Within HSE06 ΔSCF on r2SCAN+rVV10 geometries, a Hf atom (bonded to 4 O, and to 3 O of the surface) of intact adsorbed Hf(OiPr)4 on amorphous Al$_{2}$O$_{3}$ bearing 7.2 OH groups per square nanometer (surface coverage 0.45 nm⁻²) (remark: not checked against measurements; one small patch, and a learned potential made the glass; the surface is metastable, as it has a lower form; less sure for a transition metal in a compound) is found to have a core-level Hf 4f7/2 binding-energy shift (relative to Hf bonded to 4 O in gaseous Hf(OiPr)4) of 0.06 eV.